DFT results

At the TASK level, N on O's site near the interface of amorphous Al2O3 on amorphous InGaZn4O7 (6.4 Å into the amorphous InGaZn4O7 from interface 1) (remark: one site in one model; a metastable level in HSE06; the glass itself may hold the carrier; the same calculation in HSE06 missed its lab check) shows a (0/-1) charge transition level above the VBM of amorphous InGaZn4O7 of 0.18 eV.
According to rev-vdW-DF2//r²SCAN+rVV10, the reaction O-H* + RuCpEt(CO)2 → O-Ru(C5H5)(CO)2* + C2H6 (RuCpEt(CO)2 = dicarbonyl(cyclopentadienyl)(ethyl)ruthenium) on amorphous SiO2 with 4.1 OH per nm² (1.45 nm² cell) (remark: r2SCAN+rVV10 missed its lab check on barriers; an approximate top, which may be no true saddle; one patch of a glass that a learned potential made; the slab has a lower form) has an activation barrier from the adsorbed state of 1.11 eV and a transition-state energy relative to the separated reactants of 0.14 eV.
At the r²SCAN+rVV10//rev-vdW-DF2 level, a layer of O adatoms on the Mo/N-terminated β-Mo2N(001) surface (cell cross-section 1.08 nm^2) (remark: not checked against measurements; the surface itself rearranges) shows an adsorbate formation energy averaged over the layer, 13.0 nm⁻², with the chemical potential set by O2(g) of -3.01 eV.
At the transition-state theory on PBE0-D3(BJ) level, the gas-phase reaction Ir(Me-amd)(CO)2 + NH3 → Ir(NH2)(CO)2 + HMe-amd (Me-amd: N,N'-dimethylacetamidinato) (remark: not checked against measurements; the saddle lies below the separated products; the reactants first form a complex; the barrier from the reactants' complex may be much higher) shows a common logarithm of the pseudo-unimolecular rate constant in s⁻¹ at 200 °C with the co-reactant at 100 Pa of -4.6, a common logarithm of the pseudo-unimolecular rate constant in s⁻¹ at 300 °C with the co-reactant at 100 Pa of -2.2 and a common logarithm of the pseudo-unimolecular rate constant in s⁻¹ at 400 °C with the co-reactant at 100 Pa of -0.6.
At the rev-vdW-DF2 level, the band of the skeletal bend at N bonded to two C and two Ru (mixed with the antisymmetric Ru-N stretch of N bonded to two C and two Ru; one mode per cell) at the reacting site after the step Hf(NMe2)4 → Hf(NMe2)3* + NMe2* on pristine Ru(0001) (supercell cross-section 1.0 nm²) (remark: not checked against measurements; the product may have lower forms) shows an IR intensity per cell with the field normal to the surface of 0.1 km/mol.
According to PBE0-D3(BJ), the gas-phase reaction Mn(nacnac)2 → Mn(nacnac) + nacnac (nacnac: N,N'-dimethyl-2,4-pentanediiminato) (remark: not checked against measurements) has a BDE at 298 K of 396.3 kJ mol⁻¹ and a reaction entropy ΔSr (298 K, 1 bar) of 207 J/(mol K).
According to ωB97M-V//ωB97X-D3(BJ), gaseous SiCl2(NMe3) (name: dichloro(trimethylamine)silicon) has an energy of the relaxed cation relative to the cation at the neutral geometry of -0.79 eV.
At the ωB97M-V//ωB97X-D3(BJ) level, the gas-phase dissociative ionization e⁻ + SiF2(OSiMe3) → SiF(OSiMe3)⁺ + F + 2 e⁻ (remark: not checked against measurements) shows a thermodynamic threshold (T = 0 K) of 13.48 eV.